1. gaseous InMe(OMe)2, name: dimethoxo(methyl)indium: CCSD(T)//ωB97X-D3(BJ) (remark: not checked against measurements) vertical ionization energy 9.49 eV, adiabatic ionization energy (AIE) 8.66 eV, adiabatic EA 0.95 eV, vertical detachment energy of the anion 1.88 eV
2. glassy LaAlO3, reaction La-O + H2O → La-OH + H-O of one molecule with one La-O bond, at one 2.48 Å bond picked as typical, with the attacked La bonded to 8 O, and the leaving O to 4 La at angles of 94°, 98° and 147° to the bond, at the transition state: r2SCAN+rVV10 (remark: a learned potential made the glass; other bonds change too; the attacked bond doesn't fully break) attacked-La Bader charge 2.16 e, Bader charge on the leaving O atom -1.36 e, Bader effective charge of the O atom originating from the molecule -1.32 e, AIM charge on the hydrogen atom being transferred 0.62 e
3. dissociation of SiHFCl2 into SiHFCl and Cl in the gas phase: r2SCAN-D4//ωB97X-D3(BJ) (remark: not checked against measurements) bond dissociation energy at 0 K 4.76 eV
4. Al(N(CH3)2)2Br* → Al(N(CH3)2)Br* + N(CH3)2* on the Al/Sc-terminated Al3Sc(111) surface: rev-vdW-DF2 breaking Al-N bond distance at the TS 2.83 angstrom, rigid-slab imaginary frequency at the first-order saddle point, given as a positive number 77 cm^-1, transition-state net Bader charge of the adsorbate -1.34 e, ΔZPE‡ (forward) -0.07 eV
5. Zn(Me-amd)(C2H5) adsorbed on Ir(111), Me-amd: N,N'-dimethylacetamidinate: detailed balance with unit sticking on rev-vdW-DF2 (remark: this method missed its lab check on binding energies) desorption rate constant at 200 °C, log10(k/s⁻¹) -10.3, desorption rate constant at 300 °C, log10(k/s⁻¹) -4.7, desorption rate constant at 400 °C, log10(k/s⁻¹) -0.8
6. α-cristobalite SiO2(101) with 4.9 Q³ silanols/nm², O atom (in C7H5O2Ru; bonded to C; one of 2 alike) of the adsorbed product of the step O-H* + RuCpEt(CO)2 → O-Ru(C5H5)(CO)2* + C2H6, surface coverage 0.61 nm⁻²: PBEsol ΔSCF on r2SCAN+rVV10 geometries (remark: not checked against measurements; the product may have lower forms) core-level O 1s binding-energy shift (relative to O bonded to C in gaseous RuCpEt(CO)2) 0.68 eV
7. hydrogen at an interstitial site near the junction of orthorhombic-phase Hf0.5Zr0.5O2(100) and amorphous SiO2, 4.0 Å into the orthorhombic Hf0.5Zr0.5O2 from interface 2, bonded to 1 O at charge +1, bonded to 2 Hf + 1 Zr at charge -1, Fermi level at the VBM of orthorhombic Hf0.5Zr0.5O2, against H2 molecules: HISS (remark: one site in one model; the H stays a proton, with its electrons on the stack's own atoms; not checked against measurements) formation energy for a defect charge of 0 2.31 eV
8. W(110), with half a layer of O in threefold hollows (2×1), reaction MoF6 → MoF5* + F*, 1.13 nm² cell: rev-vdW-DF2//r2SCAN+rVV10 (remark: r2SCAN+rVV10 missed its lab check on barriers; includes a rearrangement of the surface) surface reaction barrier starting from the adsorbed state 0.10 eV
9. free-standing (001) slab of tetragonal (P42/nmc) ZrO2 with 6 cation layers, indexing cell 3.6 Å × 3.6 Å × 5.2 Å, H2O uptake of 3 per 26 Å² per side: LDA on r2SCAN+rVV10 geometries (remark: not checked against measurements) energy of the uncleaved crystal above the bulk monoclinic phase (space group P21/c) 54.7 meV per cation
10. CH3O3S⁻ in aqueous solution, singlet; ligand, in any protonation state: methanesulfonate: ωB97M-V/SMD//B3LYP-D4 with 12 explicit outer waters average summed intrinsic atomic orbital charge of the outer-sphere waters -0.31 e
11. originally adsorbate-free Si(100) with buckled dimer rows in p(2×2) order, with 3.4 Br nm⁻² added by adsorption, removal of one surface atom as SiBr2(g), lateral cell area of 1.18 nm²: r2SCAN+rVV10 (remark: not checked against measurements; an upper bound) removal energy of the most easily removed site found, with surface species providing any ligands 5.56 eV
12. p(2×1)-O/Mo(110) (0.5 ML, threefold hollow), surface Mo atom (bonded to 2 O and 10 Mo, and to C of the adsorbate; 1.1 Å below the adsorbate-free surface's top heavy atom) beside reacted ZnEt2 (split into C2H5Zn (on Mo) and C2H5 (on Mo)), surface coverage 0.89 nm⁻²: PBEsol ΔSCF on r2SCAN+rVV10 geometries (remark: its lab check passed, but had no case like this; other products may be lower) Mo 3d5/2 binding energy (referenced to the Fermi level, calibrated to one measured line) 228.32 eV, Mo 3d5/2 CLS relative to the substrate component 0.43 eV
13. clean copper (111) surface, H2O adsorbed on a full inhibitor layer of HCOOH (bound by HCOOH → CHO2* + ½ H2; 6.7 per nm²), lateral cell area: 1.48 nm²: transition-state theory on optB88-vdW//r2SCAN+rVV10 (remark: r2SCAN+rVV10 missed its lab check on layers' densities and losses; includes a rearrangement of the surface) activation energy for molecular desorption from the Arrhenius equation at 250 °C 0.51 eV, log10 of the molecular desorption rate constant in s⁻¹ at 150 °C 11.0, log10 of the molecular desorption rate constant in s⁻¹ at 250 °C 12.2, log10 of the molecular desorption rate constant in s⁻¹ at 350 °C 13.0
14. a-Si3N4 with an areal density of 4.3 per nm² for NH2 and 4.3 per nm² for NH, reaction Ru(C6H6)(chd) → Ru(C6H6)* + chd (Ru(C6H6)(chd) = (benzene)(1,3-cyclohexadiene)ruthenium) at a full inhibitor layer of acetylacetone (enol) (bound by Hacac + NH2* → C5H7O2* + NH3; 3.4 per nm²), less one molecule per cell,, 1.16 nm² surface unit cell, gas-phase pressure of 10 Pa: transition-state theory on rev-vdW-DF2//r2SCAN+rVV10 (remark: not checked against measurements; a spectator ligand has slipped on or left its metal; from a constrained structure, not a true saddle; its edge-sharing tetrahedra may be unusually reactive; one patch of a glass that a learned potential made; the slab has a lower form; the true top may be higher; with estimated vibrations) log10(r_net / s⁻¹) per site at 150 °C, competing reactions neglected -37.2, log10(r_net / s⁻¹) per site at 250 °C, competing reactions neglected -30.2, log10(r_net / s⁻¹) per site at 350 °C, competing reactions neglected -25.5
15. ZrHfO4 (Pc), Sb-on-Hf substitution (Sb_Hf), polar orthorhombic phase, Hf and Zr in alternate (001) planes, charge +1, atom: Hf with 7 O at 2.02 to 2.40 Å, 3.5 Å from the defect: DFT (r2SCAN) ground-state q_Bader(Hf) 2.65 e, change in Hf Bader charge relative to the perfect crystal -0.01 e
16. low-density amorphous InGaZnO4 (4.75 g/cm³), O atom (bonded to 1 In, 1 Ga and 1 Zn; 3.18 Å from the defect) at interstitial H (charge -1; as H on metal; nearest metals In at 1.7 Å, Zn at 2.8 Å, Ga at 3.6 Å and Ga at 3.8 Å): DFT (r2SCAN) (remark: such values missed their lab check; a learned potential made the glass; usually not the lowest form at this charge) electric quadrupole coupling constant C_Q of the O-17 nucleus 5.31 MHz, electric-field-gradient (EFG) asymmetry η 0.34